Computed values

- monoclinic C1 K2 O3 in P2₁/m: HSE06+BSE binding energy Eb of the lowest-energy direct exciton 2.462 eV, 589 nm refractive index with excitonic contributions included 1.605; vs expt.: C1 K2 O3 (monoclinic): refractive index 1.426 (at 589 nm, lower of two listed indices)